gas-phase reaction Cu(acac)2 → Cu(acac) + acac, acac: acetylacetonato by PBE0-D3(BJ) => Cu-O bond distance to the departing ligand in the reactant complex 1.911 Å, total WMBO to the leaving ligand 0.58, Bader charge of the leaving ligand in the reactant -0.62 e, De to unrelaxed fragments 403 kJ mol⁻¹